Ca2SiS4 [Ama2]; DFT-r2SCAN; electron band mass 1.10 m_e
SrTiIrO6 [P312]; DFT-r2SCAN; electron band mass 7.30 m_e
CrAlFeO₄ [C2/c]; r2SCAN+U; electron band mass 1.10 m_e
PuScO₄ [R-3m]; DFT-r2SCAN; electron band mass 3.00 m_e
Cd₃K₂F₈ [C2/m]; DFT-r2SCAN; electron band mass 0.61 m_e
SrPb3S4 [Cmmm]; r2SCAN+rVV10; electron band mass 0.20 m_e
Al₂BaO₄ [Pnma]; DFT-r2SCAN; electron band mass 0.57 m_e
PbCaSr₂Se₄ [P2/m]; r2SCAN+rVV10; electron band mass 0.45 m_e